First-principles data

Compound & Case & Theory & Remark & Result \\
\hline
elementary step Ru(CO)₂* → Ru(CO)* + CO* on RuAl(110) with mixed Al/Ru termination & - & r²SCAN+rVV10//rev-vdW-DF2 & this method puts whole depositions too far uphill; the slab's lower magnetic state isn't used & reaction energy (each species adsorbed separately) 0.47 eV \\
β-Si3N4(0001) with 6.0 NH2 and 6.0 NH per nm² & band of the antisymmetric N-H stretch of weakly hydrogen-bonded NH2 bonded to Hf and Si (one mode per cell) at the reacting site before the step N-HfCl2(NH2)* + NH3 → N-HfCl(NH2)2* + HCl (earlier: HfCl4 binds at N-H and loses Cl as HCl, then NH3 replaces the grafted group's Cl with NH2, releasing HCl), 1.5 nm² cell & DFT-PBEsol & - & mean length of the stretching bonds 1.023 Å \\
amorphous gallium-zinc oxide (1:5 Ga:Zn) & O atom (bonded to 2 Ga and 1 Zn; 3.72 Å from the defect) at an O vacancy (charge +2; the missing O was bonded to 1 Ga and 3 Zn; nearest metals Zn at 2.2 Å, Zn at 2.4 Å, Zn at 2.8 Å, Ga at 2.9 Å and Ga at 3.1 Å) & HSE06 on r²SCAN geometries & such values missed their lab check; a learned potential made the glass; includes a lasting rearrangement of the glass & quadrupole coupling C_Q of ¹⁷O 5.34 MHz \\
W(110)/a-SiO₂/W(110) stack with 1.8 extra O atoms per nm² & O atom (bonded to 2 Si at 1.61 to 1.67 Å with an angle of 126°; 2.4 Å from the defect's centre; 3.4 Å into the amorphous SiO2 from the electrode's outer plane) at an O vacancy (1.7 Å into the amorphous SiO2 from the electrode's outer plane) in a stack & PBEsol ΔSCF on r²SCAN geometries & atoms' shifts narrowly missed their lab check; one small model of the interface; the stack has a lower, rebuilt form & core-level O 1s binding-energy shift (relative to the same atom without the defect) -0.77 eV; initial-state part of the O 1s shift (relative to the same atom without the defect) -0.24 eV; final-state (screening) part of the O 1s shift (relative to the same atom without the defect) -0.53 eV \\
bare Si(111)-2×2 with adatoms & band of the bend of SiH bonded to four Si (2 modes per cell) at the reacting site after the step PH3(g) → PH2* + H* (at an adatom and the nearest rest atom (bare Si and bare Si)), cell area 1.5 nm² & r²SCAN+rVV10 & not checked against measurements; the product may have lower forms & infrared intensity (per cell, field normal to the surface) 0.0 km/mol \\
O vacancy close to the SiO₂/GaN interface for the two polar orientations of GaN & 1.1 Å into the amorphous SiO2 from interface 2, the N face, (000-1), of GaN against SiO2, total charge 0, reaction: Si-Si + a free H atom → Si• + H-Si, or a bridge of H & HISS & one path at one site in one model; not checked against measurements & energy of the initial state relative to the neutral site alone and a free H atom 0.00 eV; energy of the transition state relative to the neutral site alone and a free H atom 0.96 eV; energy of the final state relative to the neutral site alone and a free H atom -1.09 eV \\
a-Si:H with C_H = 10 at.% (simulation cell: H₁₂Si₁₀₈) & reaction Si-H + NH3 → Si-NH2 + H2 of one molecule with one Si-H bond, scissile Si–H bond of 1.5 Å, picked for low TS energy, attacked Si bound to H at 1.50 Å and Si at 2.32, 2.36, 2.37 Å, leaving H bound to 1 Si & r²SCAN+rVV10 & not checked against measurements; a learned potential made the glass; some cells of the glass have a lower form & energy of the molecule beside the bond before it reacts (relative to the free gas and the empty glass) -0.13 eV \\
the reaction CH2CHCHCH2* → CH2CHCCH2* + H* on Rh(211) precovered with 5.6 O per nm² & 1.07 nm² cell & harmonic transition-state theory on r²SCAN+rVV10//rev-vdW-DF2 & the same calculation in rev-vdW-DF2 missed its lab check on clean surfaces' barriers; the layer rearranges into a higher form than its reference, and a lower one may exist; the search may have missed a lower arrangement of the layer; any barrier to entering the layer is left out; the slab's lower magnetic state isn't used & log10 of the reaction probability per collision from the gas (300 °C, if the layer doesn't block it) 0.0 \\
C on Si's site near the interface of nitrided SiO2 on the polar faces of 4H-SiC & 0.7 Å into the 4H-SiC from interface 1, the Si face, (0001), of 4H-SiC against nitrided SiO2, at a site bonded to 3 C + 1 N & TASK & one site in one model; shallow levels aren't counted & stable charge with the Fermi level at the VBM of 4H-SiC 1 e; stable charge with the Fermi level at the CBM of 4H-SiC -2 e \\
amorphous indium-zinc oxide (2:1 In:Zn) & O atom (bonded to 3 In and 1 Zn at 2.08 to 2.50 Å), pristine structure from quench run 5 & LAK on r²SCAN geometries & such values missed their lab check; a learned potential made the glass & quadrupole coupling C_Q of ¹⁷O 3.38 MHz \\
B3-type GaN with cation-site occupancies of 12.5% Li and 25% Ti & zero stress, one Ga₃₀Ti₁₂Li₆N₄₈ special quasirandom structure (SQS) & r²SCAN+rVV10 & - & volume per cation site 23.13 Å³ \\
nickel adatom layer on the aluminum-terminated NiAl(100) surface & surface cell area 1.0 nm² & RPBE//rev-vdW-DF2 & not checked against measurements; the program warned about an electronic state & mean formation energy per adsorbate (4.0 per nm², against Ni(s)) -0.52 eV; mean formation energy per adsorbate (6.0 per nm², against Ni(s)) -0.49 eV; mean formation energy per adsorbate (8.0 per nm², against Ni(s)) -0.45 eV; mean formation energy per adsorbate (20.1 per nm², against Ni(s)) -0.13 eV \\
(111)-oriented copper with 9.1 × 10¹⁴ oxygen atoms/cm² added to its bare surface & recoil ejection of Cu from the surface, outward normal kick of 7.825 eV, Cu site with 6 Cu-Cu and 2 Cu-O bonds to the surface, 0.75 Å down from the uppermost atom, 0.66 nm² surface cell at 0 K, one trajectory & r²SCAN molecular dynamics & may be off, as the trajectory didn't conserve energy well & kinetic energy of the Cu along the normal (at 10.52 fs) 7.04 eV; kinetic energy of the Cu along the normal (at 22.64 fs) 5.78 eV; kinetic energy of the Cu along the normal (at 36.05 fs) 4.58 eV; kinetic energy of the Cu along the normal (at 48.67 fs) 3.58 eV; kinetic energy of the Cu along the normal (at 66.07 fs) 2.49 eV; kinetic energy of the Cu along the normal (at 87.07 fs) 1.75 eV \\
silicon vacancy close to the Si(001)/Si₂N₂O interface & depth 9.0 Å in Si (interface 2), site coordinated by 4 Si & hybrid DFT (HSE06) & one site in one model; a nearby site is lower; a lower state of another sort isn't counted; the defect moves or rebonds away from this site; a broken-symmetry spin state; this method missed its lab check & effective correlation energy U (charge 0) 0.52 eV \\
amorphous gallium-zinc oxide (2:1 Ga:Zn) & Ga atom (bonded to 4 O; 3.81 Å from the defect) at an O vacancy (charge +2; the missing O was bonded to 2 Ga and 1 Zn; nearest metals Ga at 2.0 Å, Ga at 2.4 Å, Zn at 2.9 Å, Ga at 3.0 Å and Zn at 3.7 Å) & LAK on r²SCAN geometries & such values missed their lab check; a learned potential made the glass; includes a lasting rearrangement of the glass & quadrupole coupling C_Q of ⁷¹Ga 22.5 MHz \\
TiO₂ in the amorphous state & reaction Ti-O + H2S → Ti-SH + H-O of one molecule with one Ti-O bond, one bond selected for low TS and product energies, r = 2.08 Å, CN(attacked Ti) = 5 O, CN(leaving O) = 2 Ti, angle at the leaving atom 143° & transition-state theory on r²SCAN+rVV10 & not checked against measurements; a learned potential made the glass; other bonds change too; the search is unsure in glasses with a metal; includes the molecule's move from another atom, where it may react more easily; the attacked bond doesn't fully break; no tunnelling or back reaction & log10 of the rate constant in s⁻¹ (once the molecule is beside the bond, 400 °C) 10.4; log10 of the rate constant in s⁻¹ (once the molecule is beside the bond, 900 °C) 11.5 \\